{"compound": "Cu/Pd(2 ML)/Ru(0001) (single adatom, pseudomorphic film)", "method": "r2SCAN+rVV10", "remark": "not checked against measurements; the added element's arrangement is assumed", "hopping diffusion barrier in the easiest direction [eV]": 0.109}
{"compound": "Mo/W(110) (single adatom, 3% biaxial compression)", "method": "r2SCAN+rVV10", "remark": "not checked against measurements", "hopping diffusion barrier in the easiest direction [eV]": 0.791}
{"compound": "a single Ta adatom on bare β-Mo2N(001)", "method": "rev-vdW-DF2", "remark": "the same calculation in r2SCAN+rVV10 missed its lab check on barriers; the adatom is metastable, as it's lower once it enters or rearranges the surface", "hopping diffusion barrier in the easiest direction [eV]": 0.991}
{"compound": "isolated ruthenium adatom on the (0001) surface of titanium subjected to 3% tensile biaxial strain", "method": "r2SCAN+rVV10", "remark": "not checked against measurements", "hopping diffusion barrier in the easiest direction [eV]": 0.194}
{"compound": "Bi monomer on Mo(110)", "method": "r2SCAN+rVV10", "remark": "this method missed its lab check on barriers", "hopping diffusion barrier in the easiest direction [eV]": 0.518}
{"compound": "isolated cobalt adatom on the (100) surface of copper subjected to 3% tensile biaxial strain", "method": "DFT (PBEsol)", "remark": "not checked against measurements", "hopping diffusion barrier in the easiest direction [eV]": 0.829, "barrier for exchange with a surface atom [eV]": 0.481}
{"compound": "a single W adatom on Al(111)", "method": "DFT (PBEsol)", "remark": "the same calculation in r2SCAN+rVV10 missed its lab check on barriers; functionals disagree on its spin", "hopping diffusion barrier in the easiest direction [eV]": 0.198, "barrier for exchange with a surface atom [eV]": 0.114}
{"compound": "isolated molybdenum adatom on the (111) surface of rhodium subjected to 1.5% tensile biaxial strain", "method": "DFT (PBEsol)", "remark": "not checked against measurements", "hopping diffusion barrier in the easiest direction [eV]": 0.468}